First-principles data

initially bare InP(110), after adsorbing 2.7 I per nm², reaction HI(g) → I(surface) + 1/2 H2(g), 1.47 nm² cell
functional: rev-vdW-DF2//r²SCAN+rVV10
remark: r2SCAN+rVV10 missed its lab check on metals; a rebuilt layer, which a real surface needn't reach
mean reaction energy (from zero up to this coverage): -1.31 eV

initially bare α-Al2O3(1-102), after replacing 0.8 O per nm² by 2 Br each, reaction O(surface) + Br2(g) → 2 Br(surface) + 1/2 O2(g), 1.22 nm² cell
functional: rev-vdW-DF2//r²SCAN+rVV10
remark: not checked against measurements
mean reaction energy (from zero up to this coverage): 0.54 eV

HCl-modified GaN(0001) (3.8 HCl adsorbed per nm², top Ga initially 75% OH-capped and 25% H2O-capped), reaction HCl(g) → HCl(surface, split or whole), surface area of 1.05 nm² per cell
functional: HSE06//r²SCAN+rVV10
remark: not checked against measurements; a rebuilt layer, which a real surface needn't reach; the polar slab has an unscreened field; the starting surface has a lower form
mean reaction energy (from zero up to this coverage): -1.49 eV
mean reaction energy (from 1.9 per nm² up to this coverage): -1.18 eV

gold (111) surface, bare before adsorption, with 27.5 × 10¹⁴ F atoms/cm² adsorbed, reaction HF(g) → F(surface) + 1/2 H2(g), surface area of 0.87 nm² per cell
functional: r²SCAN+rVV10
remark: this method missed its lab check; a rebuilt layer, which a real surface needn't reach
mean reaction energy (from zero up to this coverage): 1.12 eV

F adsorbed on clean Si(111)-2×2 (adatom and rest-atom structure), 7.8 atoms/nm², reaction 1/2 F2(g) → F(surface), surface area of 1.53 nm² per cell
functional: RPBE//r²SCAN+rVV10
remark: r2SCAN+rVV10 missed its lab check on metals; a rebuilt layer, which a real surface needn't reach
mean reaction energy (from zero up to this coverage): -4.25 eV
mean reaction energy (from 5.2 per nm² up to this coverage): -4.12 eV

hydroxylated bixbyite Y2O3(111) [3.1 bridging OH nm⁻², 2.1 OH nm⁻² → Br], reaction OH(surface) + 1/2 Br2(g) → Br(surface) + 1/2 O2(g) + 1/2 H2(g), surface area of 1.94 nm² per cell
functional: HSE06//r²SCAN+rVV10
remark: not checked against measurements
mean reaction energy (from zero up to this coverage): 1.07 eV

clean hexagonal La2O3(0001) surface after substitution of 5.8 O nm⁻² by 2 Cl each, reaction O(surface) + 2 HCl(g) → 2 Cl(surface) + H2O(g), surface area of 1.20 nm² per cell
functional: RPBE//r²SCAN+rVV10
remark: not checked against measurements; a rebuilt layer, which a real surface needn't reach
mean reaction energy (from zero up to this coverage): -2.41 eV
mean reaction energy (from 3.3 per nm² up to this coverage): -2.27 eV

pristine rutile SnO2(110) after adsorption of 4.7 HF/nm², reaction HF(g) → HF(surface, split or whole), surface area of 1.29 nm² per cell
functional: r²SCAN+rVV10
remark: not checked against measurements; sensitive to the slab's thickness
mean reaction energy (from zero up to this coverage): -2.12 eV
mean reaction energy (from 3.1 per nm² up to this coverage): -1.94 eV

tungsten (100) surface, bare before adsorption, with 10.0 × 10¹⁴ F atoms/cm² adsorbed, reaction HF(g) → F(surface) + 1/2 H2(g), surface area of 0.80 nm² per cell
functional: r²SCAN+rVV10
remark: this method missed its lab check; r2SCAN+rVV10's magnetism here may be an artefact
mean reaction energy (from zero up to this coverage): -1.95 eV

F adsorbed on clean HfN(100), coverage 4.9 nm⁻², reaction F(g) → F(surface), surface area of 0.81 nm² per cell
functional: rev-vdW-DF2//r²SCAN+rVV10
remark: not checked against measurements; r2SCAN+rVV10's magnetism here may be an artefact
mean reaction energy (from zero up to this coverage): -6.28 eV

initially bare Rh(111), after adsorbing 1.3 I per nm², reaction HI(g) → I(surface) + 1/2 H2(g), 0.75 nm² cell
functional: r²SCAN+rVV10
remark: this method missed its lab check; its electronic state is in doubt; r2SCAN+rVV10's magnetism here may be an artefact
mean reaction energy (from zero up to this coverage): -2.47 eV

MgO(111) (hydroxylated, initial bridging OH: 13.1 nm⁻², OH replaced by Br: 1.1 nm⁻²), reaction OH(surface) + 1/2 Br2(g) → Br(surface) + 1/2 O2(g) + 1/2 H2(g), surface area of 0.92 nm² per cell
functional: r²SCAN+rVV10
remark: not checked against measurements
mean reaction energy (from zero up to this coverage): 1.56 eV

C54-type TiSi2(001), clean and reconstructed, after S adsorption at 5.1 nm⁻², reaction 1/2 S2(g) → S(surface), surface area of 1.57 nm² per cell
functional: RPBE//r²SCAN+rVV10
remark: not checked against measurements; a rebuilt layer, which a real surface needn't reach
mean reaction energy (from zero up to this coverage): -2.26 eV
mean reaction energy (from 3.8 per nm² up to this coverage): -2.25 eV

Cl-substituted rutile GeO2(110) (initially bare, 2.8 O/nm² replaced, 2 Cl per O), reaction O(surface) + 2 HCl(g) → 2 Cl(surface) + H2O(g), surface area of 1.07 nm² per cell
functional: r²SCAN+rVV10
remark: not checked against measurements; sensitive to the slab's thickness
mean reaction energy (from zero up to this coverage): -1.13 eV
mean reaction energy (from 1.9 per nm² up to this coverage): -0.88 eV

Ge(111), with one Cl on each top Ge atom, after adsorbing 0.8 O per nm², reaction 1/2 O2(g) → O(surface), 1.25 nm² cell
functional: rev-vdW-DF2//r²SCAN+rVV10
remark: r2SCAN+rVV10 missed its lab check on metals; a rebuilt layer, which a real surface needn't reach
mean reaction energy (from zero up to this coverage): -1.40 eV

rearranged form of bare monoclinic ZrO2(001), after replacing 5.6 O per nm² by 2 Cl each, reaction O(surface) + Cl2(g) → 2 Cl(surface) + 1/2 O2(g), 1.07 nm² cell
functional: HSE06//r²SCAN+rVV10
remark: not checked against measurements; a rebuilt layer, which a real surface needn't reach
mean reaction energy (from zero up to this coverage): -0.49 eV